At the MN12-SX level, Rb5AgSOTe [P4mm] shows a calculated bandgap of 1.52 eV.

According to DFT-HSE06, tetragonal intermetallic Lu6CoRhNi4 [I4/mmm, #139] (remark: doubtful: the cells may be in different spin or electronic states, so their differences needn't come from the stated change) has a mixing enthalpy with respect to P4/mmm Lu3RhNi2 and P4/mmm Lu3CoNi2 of -11.69 meV/atom.